Calculated properties

compound; symmetry; system; theory; remark; result; experimental value
Ta₃NbC₂N₂; I4/mmm; -; PET-OMAD-S (machine-learned potential); -; "Γ-point frequency of the computational cell's topmost phonon branch 627.0 1/cm; mixing energy relative to Nb₂CN and Ta₂CN in the P4/mmm structure 2.099 meV per atom"; -
RhCo intermetallic; Pmmn; (100) slab, 9.1 Å thick film; DFT-r2SCAN; -; "density of electronic states g(E) within roughly 0.2 eV on either side of the Fermi level 0.843 states/eV per atom; spin polarisation in the vicinity of the Fermi level -45.01 %; largest local magnetic moment (spin contribution) 2.203 μ_B"; -
rucklidgeite (PbBi₂Te₄); R3̄m; free-standing 2D crystal, 1-layer; HSEsol; -; ionization potential (IP) 5.84 eV; -
Na₂NbSbO₆; R3; -; HSEsol; -; calculated energy gap 4.18 eV; -
WMo₃S₆Te₂; Pm; -; PBE+D3(BJ); -; E_form -0.76 eV atom⁻¹; -
GeSi₃; R3m; (112̄0) slab, H-passivated thin film, t = 7.8 Å; r²SCAN+rVV10; -; ionization potential (IP) 4.79 eV; -
zirconium titanium nitride (ZrTiN₂); R3̄m; (112̄0) slab, 9.4 Å thick film; DFT-PBEsol; -; E_vac − EF 2.78 eV; -
In₂GaPAs₂; P3m1; -; DFT-PBE; -; "lattice constant a 4.217 angstrom; lattice constant c 10.39 angstrom; density ρ 4.985 g/cm³; avg. NN distance rNN 2.557 angstrom; shortest interatomic distance 2.487 angstrom"; -
Cs; Fm3̄m; (110) slab, 13.4 Å thick film; DFT-PBEsol; -; surface energy per unit area 0.08 J/m^2; -
Cs₃BrI₂; Cmmm; neutral bromine vacancy, 24-atom simulation cell; DFT-PBEsol; -; "net spin magnetisation per cell 0.975 μ_B; largest local magnetic moment (spin contribution) 0.005 μ_B"; -
CsRbSiBrI₅; Imm2; (010) slab, 7.9 Å thick film; MS2; -; ionization potential (IP) 5.87 eV; -
SiSn; F-43m; -; DFT-PBE; -; "lattice constant a 6.071 angstrom; density ρ 4.358 g/cm³; avg. NN distance rNN 2.629 angstrom; average bond length from Sn to its 4 closest atoms 2.629 angstrom"; -
InAl₂BSb₄; R3m; (112̄0) slab, 4.2 Å thick film; DFT (LDA); -; ionization potential (IP) 5.24 eV; -
Ge2CO2; I-4m2; -; PBE+D3(BJ); doubtful; hole conductivity effective mass (directional harmonic mean) 0.663 m0; -
manganese palladium germanide (MnPdGe); P6̄2m; (101̄0) slab, 16.3 Å thick film; DFT-r2SCAN; -; total magnetic moment per atom 1.24 μ_B/atom; -
Hf2PtNiGe2; R3m; Ga substituting for Ge (4-fold site), 1 in 8; DFT-r2SCAN; -; "calculated largest eigenvalue gap in the neighborhood of the Fermi level 0.783 eV; calculated highest occupied to lowest unoccupied eigenvalue gap 0.000 eV"; -
titanium silicide (TiSi₂); -; (001)-oriented slab, approximately 7 Å thick; PBE+rVV10L; -; calculated energy gap 0.00 eV; -
LuIn₃ intermetallic; Pm3̄m; -; PBE+D3; -; density of electronic states g(E) within roughly 0.2 eV on either side of the Fermi level 0.424 states/eV per atom; -
TiTaRu₂ intermetallic; Fm3̄m; (110) slab, 8.8 Å thick film; DFT-PBEsol; -; "avg. NN distance rNN 2.598 angstrom; distance between the top and bottom atomic planes of the slab 6.730 angstrom; shortest interatomic distance 2.500 angstrom"; -
AlGa₂PAs₂; Imm2; (100) slab, 4.0 Å thick film; DFT-PBE; -; "avg. NN distance rNN 2.361 angstrom; distance between the top and bottom atomic planes of the slab 2.590 angstrom; shortest interatomic distance 2.308 angstrom"; -
Janus SnSSe; -; free-standing 2D crystal, 3 layers thick; PBE+D3; -; cleavage energy 0.31 J/m^2; -
wurtzite SiC; -; (112̄0) slab, H-passivated thin film, t = 6.2 Å; DFT-r2SCAN; -; surface formation energy with respect to the bulk and H₂ molecules 0.015 J/m^2; -
Li3Sb; P63/mmc; (11-20) surface, 6.8 Å film; DFT-PBE; doubtful: it includes the strain energy of another functional's geometry; surface energy per unit area 0.67 J/m^2; -
InPS₄; I4̄; neutral indium vacancy, vs. pure elements, 30 atoms/cell; PBEsol+D3(BJ); doubtful: it includes the strain energy of another functional's geometry; formation enthalpy 4.11 eV; -
face-centered cubic Co; -; (110) slab, 5.0 Å thick film; DFT-r2SCAN; -; "density of electronic states g(E) within roughly 0.2 eV on either side of the Fermi level 1.052 states/eV per atom; spin polarisation in the vicinity of the Fermi level -70.27 %; largest local magnetic moment (spin contribution) 2.043 μ_B"; -
Mo₃ReS₆Se₂; Cm; chlorine atom occupying a sulfur lattice site (site 1 of 6), with 8.33% chlorine; DFT (LDA); -; density of electronic states g(E) within roughly 0.4 eV on either side of the Fermi level 0.186 states/eV per atom; -
CoAl₂O₄ spinel; -; -; AM05; -; largest local magnetic moment (spin contribution) 2.501 μ_B; ordered moment = 1.9 μB (spinel, for Co, collinear, along [001])
Pb₃Se₂Te; P2₁/m; (010) slab, 6.6 Å thick film; DFT-HSE06; -; electron affinity χ 3.92 eV; -
scandium indium aluminum nitride (ScInAl₂N₄); P3m1; (112̄0) slab, 8.3 Å thick film; DFT (LDA); -; electron affinity χ 3.68 eV; -
yttrium scandium antimonide (YSc₂Sb₃); Immm; -; DFT-PBE; -; E_form -1.00 eV atom⁻¹; -
sodium silver fluoride (Na₃AgF₄); Pm3̄m; -; PBE+rVV10L; doubtful: it includes the strain energy of another functional's geometry; mixing energy relative to AgF and NaF in the Fm3̄m structure 22.70 meV per atom; -
magnesium zinc oxide (MgZnO₂); P3m1; nitrogen atom occupying an oxygen lattice site (next to 3 Mg and 1 Zn), site fraction 1/18; DFT-PBE; -; "lattice constant a 3.320 angstrom; lattice constant c 5.167 angstrom; average distance from the impurity site to the 4 nearest atoms 2.029 angstrom; atomic volume change ΔΩ/Ω0 0.450 %"; -